Crystal, Symmetry, System, Method, Density of states within about 0.4 eV of the Fermi level [states/eV per atom]
SnGe2, Cm, "As(Ge) defect (site 6 of 8), 1 in 24", r²SCAN+SOC, 0.161